wurtzite BeO (P63mc), interstitial H, charge +1 / r²SCAN (remark: rough, as an atom is too loosely held to be harmonic) / stretching force constant between H and O (the nearest O) 48.6 eV/Å² / stretching force constant between H and Be (the nearest Be) 3.1 eV/Å² / stretching force constant between H and Be (the 2nd to 4th nearest Be) 1.9 eV/Å² / stretching force constant between H and O (the 2nd to 4th nearest O) -0.6 eV/Å²